Computed values

| Formula | Space group | Theory | Remark | Magnetic moment [μB per atom] |
|---|---|---|---|---|
| magnesium hafnate | R3c | PBE0 | - | 0.00 |
| CoSiAs2O6 | Ima2 | r2SCAN+U | the magnetic order is undecided | 0.30 |